Y3AsBi2 [P-3m1, trigonal] by r²SCAN → density of electronic states g(E) within roughly 0.2 eV on either side of the Fermi level 0.135 states/eV per atom
intermetallic Rh3Ru [Pm-3m, cubic] by optB86b-vdW → density of electronic states g(E) within roughly 0.2 eV on either side of the Fermi level 1.227 states/eV per atom, average v_F 5.084 10⁵ m/s
intermetallic NiCuGaAl [F-43m, cubic] by HSE → density of electronic states g(E) within roughly 0.2 eV on either side of the Fermi level 0.175 states/eV per atom, average v_F 13.70 10⁵ m/s
intermetallic TiRhCuAl [F-43m, cubic] by GGA-PBEsol → density of electronic states g(E) within roughly 0.2 eV on either side of the Fermi level 0.807 states/eV per atom, average v_F 2.831 10⁵ m/s, VRH shear modulus G 55.39 GPa, Young's modulus (Voigt–Reuss–Hill average) 150.6 GPa, elastic stiffness coefficient c11 211.7 GPa, elastic stiffness coefficient c12 162.2 GPa
intermetallic VPd2Zn [P4/mmm, tetragonal] by vdW-DF-C09 → density of electronic states g(E) within roughly 0.2 eV on either side of the Fermi level 0.624 states/eV per atom, average v_F 4.171 10⁵ m/s
B19 IrW [Pmma, orthorhombic], (010)-plane biaxial strain: -2.25% by GGA-PBEsol → density of electronic states g(E) within roughly 0.2 eV on either side of the Fermi level 0.582 states/eV per atom, average v_F 5.962 10⁵ m/s, energy relative to the unstrained structure 37.88 meV per atom, mean in-plane normal stress in the tension-positive convention -19.01 GPa
hcp Hf [P6_3/mmc, hexagonal] by r²SCAN → density of electronic states g(E) within roughly 0.2 eV on either side of the Fermi level 0.668 states/eV per atom, average v_F 4.603 10⁵ m/s, direction-averaged ω_p 4.291 eV, basal-plane Drude plasma energy ħω_p 4.229 eV, intraband plasma frequency ω_p (E ∥ c) 4.413 eV, ⟨ρλ⟩ (orientational average) 14.08 10⁻¹⁶ Ω m²
intermetallic Zr2Ta2Rh [I4/mmm, tetragonal] by rev-vdW-DF2 → density of electronic states g(E) within roughly 0.2 eV on either side of the Fermi level 0.989 states/eV per atom
Mo4SiCN2 [Pmm2, orthorhombic] by r²SCAN → density of electronic states g(E) within roughly 0.2 eV on either side of the Fermi level 0.398 states/eV per atom
NaZnAs (sodium zinc arsenide) [P-6m2, hexagonal] by LDA → density of electronic states g(E) within roughly 0.2 eV on either side of the Fermi level 0.026 states/eV per atom
intermetallic Hf3Zn2Sn [P4/mmm, tetragonal] by PBEsol+SOC → density of electronic states g(E) within roughly 0.2 eV on either side of the Fermi level 0.727 states/eV per atom
KAg2CuO2 (potassium silver copper oxide) [I4/mmm, tetragonal] by WC → density of electronic states g(E) within roughly 0.2 eV on either side of the Fermi level 0.135 states/eV per atom